Simulation summary

At the r2SCAN+rVV10 level, a film of hexagonal Er(0001) on cubic LaMg$_{3}$(110), coincidence cell 3 shows a work of separation (WoS) of 2.05 J/m^2, a d$_{min}$ (film–substrate) of 3.14 Å and a Φ(film) − Φ(substrate) of -0.147 eV. According to r2SCAN+rVV10, a film of tetragonal In(101) on trigonal Sb$_{2}$Te(0001) has a work of separation (WoS) of 0.536 J/m^2, a d$_{min}$ (film–substrate) of 3.05 Å and a Φ(film) − Φ(substrate) of -0.318 eV. According to r2SCAN+rVV10, a film of cubic LuNiSb(110) on cubic La$_{2}$Hf$_{2}$O$_{7}$(110) has a work of separation (WoS) of 0.962 J/m^2, a d$_{min}$ (film–substrate) of 1.99 Å and an interface dipole Δ of 1.61 eV. According to r2SCAN+rVV10, a film of monoclinic HfSe$_{3}$(001) on rhombohedral Bi$_{2}$Te$_{3}$(0001) has a work of separation (WoS) of 0.284 J/m^2, a d$_{min}$ (film–substrate) of 3.82 Å and an interface dipole Δ of -0.135 eV. According to r2SCAN+rVV10, C2/m Y2Si2O7(010) on P42/mnm SnO2(110) has a work of separation (WoS) of 1.12 J/m^2, a d$_{min}$ (film–substrate) of 2.05 Å and an interface dipole Δ of -2.44 eV. According to r2SCAN+rVV10, a film of trigonal BaMg$_{2}$As$_{2}$(10-11) on orthorhombic BaH$_{2}$(001), coincidence cell 2 has a work of separation (WoS) of 0.664 J/m^2, a d$_{min}$ (film–substrate) of 1.93 Å and an interface dipole Δ of 0.971 eV. According to r2SCAN+rVV10, a film of orthorhombic YSi(001) on orthorhombic YScO$_{3}$(001) (remark: this method failed a lab check: work of separation) has a work of separation (WoS) of 1.43 J/m^2. At the r2SCAN+rVV10 level, a film of cubic LiTl(100) on cubic ZrN(100) shows a work of separation (WoS) of 1.25 J/m^2, a d$_{min}$ (film–substrate) of 2.84 Å and a Φ(film) − Φ(substrate) of 1.67 eV.